formula & system & method & result \\
\hline
[FeCl4]- in aqueous media & tetrahedral, sextet & B3LYP-D4/C-PCM with 12 explicit outer waters & mean bond length from Fe to Cl 2.231 Å; number of hydrogen bonds donated to the outer waters 0.00; number of hydrogen bonds accepted from the outer waters 4 \\
[FeCl4]²⁻ dissolved in water & tetrahedral, quintet & B3LYP-D4/C-PCM with 12 explicit outer waters & mean bond length from Fe to Cl 2.357 Å; number of hydrogen bonds donated to the outer waters 0.00; number of hydrogen bonds accepted from the outer waters 10 \\
[FeCl3(H2O)3](aq) & octahedral structure, 2S + 1 = 6 & B3LYP-D4/C-PCM with 12 explicit outer waters & mean bond length from Fe to Cl 2.349 Å; mean bond length from Fe to water 2.129 Å; number of hydrogen bonds donated to the outer waters 5; number of hydrogen bonds accepted from the outer waters 2 \\